| Compound | Space group | Case | Theory | Remark | Isotropic component of the boron-11 hyperfine interaction [MHz] | Dipolar hyperfine coupling T of ¹¹B (A∥ = a_iso + 2T) [MHz] |
|---|---|---|---|---|---|---|
| BN | F-43m | Co on B's site, charge 0, spin 1, about Cs symmetry, nucleus: B with 4 N at 1.55 to 1.58 Å, 2.58 Å from the atom with the most spin, mean of 2 alike | DFT-HSE06 | in a test radical the isotropic part was over 25% off the all-electron value | 0.62 | 1.29 |